We ran r²SCAN+rVV10 on BaAu2SiS4 in I222 and found that its quadrupole coupling size (Au) is 586 MHz, its highest NQR line (Au) is 293 MHz and its field gradient's asymmetry (Si) is 0.75.
We ran r²SCAN+rVV10 on Na2HgOBr2 in Cmcm, No. 63 and found that its quadrupole coupling size (Hg) is 585 MHz and its highest NQR line (Hg) is 293 MHz.
We ran r²SCAN on intermetallic LaIrSn in Pnma, No. 62 and found that its quadrupole coupling size (Ir) is 605 MHz and its highest NQR line (Ir) is 304 MHz.
When LaAuZnGe2 (lanthanum gold zinc germanide) in I-4m2, No. 119 is calculated with r²SCAN, the quadrupole coupling size (Au) is 121 MHz and the highest NQR line (Au) is 60.7 MHz.
We ran r²SCAN on Nb5VIr2 in P-4m2 and found that its quadrupole coupling size (Ir) is 44.4 MHz and its highest NQR line (Ir) is 25.5 MHz.
We ran r²SCAN on intermetallic Ba8RhPtAu2 in P2/m, No. 10 and found that its quadrupole coupling size (Au) is 101 MHz and its highest NQR line (Au) is 52.3 MHz.
We ran r²SCAN on Al2IrO6 (aluminum iridium oxide) in P42/mnm, No. 136 and found that its quadrupole coupling size (Ir) is 795 MHz and its highest NQR line (Ir) is 435 MHz.
When SrAuAs (strontium gold arsenide) in P63/mmc, No. 194 is calculated with r²SCAN, the quadrupole coupling size (Au) is 601 MHz and the highest NQR line (Au) is 300 MHz.
When intermetallic Sc4Pd2AuIn in R-3m, No. 166 is calculated with r²SCAN, the quadrupole coupling size (Au) is 84.1 MHz and the highest NQR line (Au) is 42.0 MHz.
When intermetallic Ta2IrGa3 in P63/mmc, No. 194 is calculated with r²SCAN, the quadrupole coupling size (Ir) is 49.6 MHz and the highest NQR line (Ir) is 24.8 MHz.
We ran r²SCAN on Y3MgIr2PdZn2 in Amm2, No. 38 and found that its quadrupole coupling size (Ir) is 397 MHz and its highest NQR line (Ir) is 204 MHz.
We ran r²SCAN on Ta3Mo2Ir in Cmmm and found that its quadrupole coupling size (Ir) is 526 MHz and its highest NQR line (Ir) is 263 MHz.
We ran r²SCAN on intermetallic Ni2IrGa in P4/mmm, No. 123 and found that its quadrupole coupling size (Ir) is 365 MHz and its highest NQR line (Ir) is 183 MHz.
When RbHgSbCl6 in P312, No. 149 is calculated with r²SCAN+rVV10, the quadrupole coupling size (Hg) is 4.92 MHz and the highest NQR line (Hg) is 2.46 MHz.
We ran r²SCAN on La3Mg2Rh3 in P63/mcm and found that its quadrupole coupling size (Mg) is 0.705 MHz, its highest NQR line (Mg) is 0.212 MHz, its field gradient Vzz (Rh) is 11.2 ×10²¹ V/m² and its field gradient's asymmetry (Rh) is 0.24.
We ran r²SCAN on ThAu in Cmcm and found that its quadrupole coupling size (Au) is 318 MHz and its highest NQR line (Au) is 165 MHz.